DFT results

Within r²SCAN+rVV10, C12H17NO4 (P-1, #2) is found to have a shortest H–O bond length of 0.97 Å, a shortest C–H bond length of 1.08 Å, a shortest O–N bond length of 1.23 Å, a shortest C–O bond length of 1.34 Å and a distance between nearest carbon atoms of 1.38 Å. TaS4At (P-1, #2) was studied in r²SCAN+rVV10, where its distance between nearest sulfur atoms equals 2.11 Å, its shortest Ta–S bond length equals 2.50 Å and its distance between nearest astatine atoms equals 3.18 Å. Within r²SCAN, Ti4Pd3Au2 (C2/m, #12) is found to have a shortest Ti–Pd bond length of 2.70 Å and a shortest Ti–Au bond length of 2.75 Å. Within r²SCAN, FrTlPb (Cm, #8) is found to have a distance between nearest lead atoms of 3.16 Å, a shortest Tl–Pb bond length of 3.24 Å, a shortest Fr–Tl bond length of 3.96 Å and a shortest Fr–Pb bond length of 4.05 Å. KCeHgCl6 (P-31c, #163) was studied in r²SCAN+rVV10, where its shortest Hg–Cl bond length equals 2.68 Å, its shortest Ce–Cl bond length equals 2.77 Å and its shortest K–Cl bond length equals 3.10 Å. Within r²SCAN, SrBe2AsP (I4mm, #107) is found to have a shortest Be–P bond length of 2.24 Å, a shortest Be–As bond length of 2.31 Å and a shortest Sr–P bond length of 3.21 Å. Within r²SCAN, CaLa2Cu9 (R-3m, #166) is found to have a distance between nearest copper atoms of 2.47 Å, a shortest Ca–Cu bond length of 3.00 Å and a shortest La–Cu bond length of 3.06 Å. Sc2Co3Ge5 (C2/c) was studied in r²SCAN, where its shortest Co–Ge bond length equals 2.25 Å and its shortest Sc–Ge bond length equals 2.83 Å.